crystal	case	method	remark	increase in s-electron count within the atomic sphere relative to the same atom without the defect
a-Ga-Zn-O (cation ratio Ga:Zn = 1:2)	Ga atom (with a share of the trapped electrons; neighbours O at 1.90, 1.90, 2.08 and 2.12 Å; nearest metal Zn at 2.85 Å; 1.8 Å from the defect) at an O vacancy (charge 0; the missing O was bonded to 1 Ga and 3 Zn; nearest metals Zn at 1.6 Å, Zn at 1.7 Å, Ga at 1.8 Å, Zn at 2.3 Å and Zn at 3.5 Å)	DFT (r2SCAN)	a learned potential made the glass	0.05
amorphous In-Ga-Zn-O (In:Ga:Zn = 2:1:2)	In atom (with a share of the trapped electrons; neighbours O at 2.23, 2.25, 2.25, 2.27 and 2.35 Å; nearest metal Zn at 2.96 Å; 1.68 Å from the defect) at an O vacancy (charge 0; the missing O was bonded to 2 In and 1 Zn; nearest metals In at 1.7 Å, In at 1.9 Å, Zn at 2.0 Å, Zn at 2.9 Å and Ga at 3.6 Å)	DFT (r2SCAN)	a learned potential made the glass	0.09
a-Ga-Zn-O (cation ratio Ga:Zn = 1:5)	Ga atom (with a share of the trapped electrons; neighbours O at 1.91, 1.93 and 1.94 Å; nearest metal Zn at 2.54 Å; 1.44 Å from the defect) at an O vacancy with one H 2.1 Å away (charge -1; as H on metal; the missing O was bonded to 1 Ga and 2 Zn; the metals nearest to the vacant site are Ga at 1.4 Å, Zn at 1.7 Å, Zn at 1.7 Å, Zn at 2.9 Å and Ga at 3.2 Å)	DFT (r2SCAN)	a learned potential made the glass; metals trap two of the electrons, and in HSE06 such forms are almost never as stable as charge +1	0.10
a-Ga-Zn-O (cation ratio Ga:Zn = 1:1)	Ga atom (with a share of the trapped electrons; neighbours O at 1.86 and 1.94 Å; H at 1.59 Å; nearest metal Zn at 2.39 Å; 1.39 Å from the defect) at an O vacancy with one H 2.4 Å away (charge -1; as H on metal; the missing O was bonded to 1 Ga and 2 Zn; the metals nearest to the vacant site are Ga at 1.4 Å, Zn at 1.6 Å, Zn at 1.7 Å, Ga at 3.3 Å and Ga at 3.4 Å)	DFT (r2SCAN)	a learned potential made the glass; metals trap two of the electrons	0.11
a-Ga-Zn-O (cation ratio Ga:Zn = 2:1)	Ga atom (with a share of the trapped electrons; neighbours O at 1.90, 1.90 and 1.92 Å; nearest metal Ga at 2.46 Å; 3.9 Å from the defect) at an O vacancy holding one H (charge -1; as H on metal; the missing O was bonded to 2 Ga and 1 Zn; nearest metals Ga at 1.6 Å, Zn at 1.8 Å, Ga at 3.1 Å, Zn at 3.4 Å and Ga at 3.5 Å)	DFT (r2SCAN)	a learned potential made the glass; metals trap two of the electrons	0.08
amorphous In-Ga-Zn-O (In:Ga:Zn = 4:2:3)	In atom (with a share of the trapped electrons; neighbours O at 2.09, 2.16 and 2.17 Å; nearest metal In at 2.82 Å; 1.73 Å from the defect) at an O vacancy holding one H (charge -1; as H on metal; the missing O was bonded to 2 In and 2 Zn; nearest metals In at 1.7 Å, In at 2.1 Å, Zn at 2.3 Å, Zn at 2.3 Å and In at 3.2 Å)	DFT (r2SCAN)	a learned potential made the glass; metals trap two of the electrons, and in HSE06 such forms are almost never as stable as charge +1	0.15
amorphous In-Ga-Zn-O (In:Ga:Zn = 5:1:3)	Ga atom (with a share of the trapped electrons; neighbours O at 1.81, 1.86 and 1.89 Å; nearest metal In at 2.66 Å; 2.52 Å from the defect) at an O vacancy holding one H (charge -1; as H on metal; the missing O was bonded to 1 In, 1 Ga and 1 Zn; nearest metals Zn at 1.5 Å, In at 2.1 Å, Ga at 2.5 Å, Zn at 3.3 Å and Zn at 3.4 Å)	DFT (r2SCAN)	a learned potential made the glass; it may ionize in a larger cell; metals trap two of the electrons, and in HSE06 such forms are almost never as stable as charge +1	0.07
amorphous In-Ga-Zn-O (In:Ga:Zn = 1:3:6)	Ga atom (with a share of the trapped electrons; neighbours O at 1.94, 1.94 and 2.08 Å; nearest metal Ga at 2.37 Å; 0.96 Å from the defect) at an O vacancy (charge 0; the missing O was bonded to 2 Ga and 1 Zn; nearest metals Ga at 1.0 Å, Ga at 2.0 Å, Zn at 2.4 Å, Zn at 3.1 Å and Zn at 3.6 Å)	DFT (r2SCAN)	a learned potential made the glass	0.13
a-In-Zn-O (cation ratio In:Zn = 5:1)	In atom (with a share of the trapped electrons; neighbours O at 2.10, 2.25, 2.25, 2.44 and 2.44 Å; nearest metal In at 2.78 Å; 3.85 Å from the defect) at interstitial H (charge -1; as a hydroxyl; nearest metals In at 2.7 Å, In at 2.7 Å, In at 2.9 Å, In at 3.3 Å and In at 3.3 Å)	DFT (r2SCAN)	a learned potential made the glass; metals trap two of the electrons, and in HSE06 such forms are almost never as stable as charge +1; includes a lasting rearrangement of the glass	0.10
amorphous In-Zn oxide (In:Zn = 2:1)	In atom (with a share of the trapped electrons; neighbours O at 2.11, 2.13, 2.13 and 2.23 Å; nearest metal In at 3.07 Å; 2.0 Å from the defect) at an O vacancy (charge 0; the missing O was bonded to 3 In; nearest metals In at 1.6 Å, In at 2.0 Å, In at 2.1 Å, Zn at 3.6 Å and Zn at 3.6 Å)	DFT (r2SCAN)	a learned potential made the glass	0.05
amorphous In-Ga-Zn-O (In:Ga:Zn = 2:3:1)	In atom (with a share of the trapped electrons; neighbours O at 2.13, 2.23, 2.24, 2.31 and 2.60 Å; nearest metal Ga at 2.76 Å; 2.87 Å from the defect) at an O vacancy holding one H (charge -1; as H on metal; the missing O was bonded to 2 In, 1 Ga and 1 Zn; nearest metals In at 2.1 Å, Zn at 2.1 Å, Ga at 2.3 Å, In at 2.9 Å and Ga at 3.4 Å)	DFT (r2SCAN)	a learned potential made the glass; it may ionize in a larger cell; metals trap two of the electrons, and in HSE06 such forms are almost never as stable as charge +1	0.10
a-In-Zn-O (cation ratio In:Zn = 1:1)	Zn atom (with a share of the trapped electrons; neighbours O at 1.89, 2.02 and 2.09 Å; nearest metal In at 2.63 Å; 2.06 Å from the defect) at an O vacancy with one H 2.0 Å away (charge -1; as H on metal; the missing O was bonded to 1 In and 3 Zn; the metals nearest to the vacant site are In at 1.6 Å, Zn at 1.9 Å, Zn at 2.1 Å, Zn at 2.6 Å and Zn at 3.3 Å)	DFT (r2SCAN)	a learned potential made the glass; it may ionize in a larger cell; metals trap two of the electrons, and in HSE06 such forms are almost never as stable as charge +1	0.07
a-In-Ga-O (cation ratio In:Ga = 1:5)	In atom (with a share of the trapped electrons; neighbours O at 2.15, 2.17 and 2.23 Å; nearest metal In at 2.86 Å; 3.82 Å from the defect) at interstitial H (charge -1; as a hydroxyl; nearest metals Ga at 2.5 Å, Ga at 2.6 Å, Ga at 2.8 Å, Ga at 3.0 Å and Ga at 3.2 Å)	DFT (r2SCAN)	a learned potential made the glass; metals trap two of the electrons, and in HSE06 such forms are almost never as stable as charge +1; includes a lasting rearrangement of the glass	0.24
amorphous In-Ga oxide (In:Ga = 1:2)	Ga atom (with a share of the trapped electrons; neighbours O at 1.90, 1.93 and 1.94 Å; nearest metal Ga at 2.62 Å; 1.71 Å from the defect) at an O vacancy with one H 2.3 Å away (charge -1; as H on metal; the missing O was bonded to 1 In and 3 Ga; the metals nearest to the vacant site are Ga at 1.6 Å, Ga at 1.7 Å, Ga at 2.3 Å, In at 2.7 Å and Ga at 3.3 Å)	DFT (r2SCAN)	a learned potential made the glass; metals trap two of the electrons, and in HSE06 such forms are almost never as stable as charge +1	0.12
amorphous In-Ga-Zn-O (In:Ga:Zn = 2:1:1)	Ga atom (with a share of the trapped electrons; neighbours O at 1.91, 1.96 and 2.05 Å; nearest metal Zn at 2.49 Å; 1.65 Å from the defect) at an O vacancy holding one H (charge -1; as H on metal; the missing O was bonded to 1 Ga and 2 Zn; nearest metals Zn at 1.6 Å, Ga at 1.6 Å, Zn at 2.6 Å, Zn at 2.7 Å and Zn at 3.4 Å)	DFT (r2SCAN)	a learned potential made the glass; it may ionize in a larger cell; metals trap two of the electrons, and in HSE06 such forms are almost never as stable as charge +1	0.17
amorphous In-Ga-Zn-O (In:Ga:Zn = 1:3:2)	Ga atom (with a share of the trapped electrons; neighbours O at 1.87, 2.02 and 2.03 Å; nearest metal Zn at 2.43 Å; 2.48 Å from the defect) at interstitial H (charge -1; as a hydroxyl; nearest metals Ga at 2.5 Å, Zn at 2.5 Å, Zn at 2.6 Å, Ga at 2.7 Å and In at 2.9 Å)	DFT (r2SCAN)	a learned potential made the glass; metals trap two of the electrons, and in HSE06 such forms are almost never as stable as charge +1; includes a lasting rearrangement of the glass	0.17
a-In-Ga-O (cation ratio In:Ga = 2:1)	Ga atom (with a share of the trapped electrons; neighbours O at 1.85, 1.88 and 1.90 Å; nearest metal In at 2.62 Å; 2.1 Å from the defect) at an O vacancy holding one H (charge -1; as H on metal; the missing O was bonded to 1 In and 2 Ga; nearest metals In at 1.5 Å, Ga at 2.1 Å, Ga at 2.1 Å, In at 3.2 Å and Ga at 3.4 Å)	DFT (r2SCAN)	a learned potential made the glass; the structure isn't a minimum in HSE06; it may ionize in a larger cell; metals trap two of the electrons, and in HSE06 such forms are almost never as stable as charge +1	0.09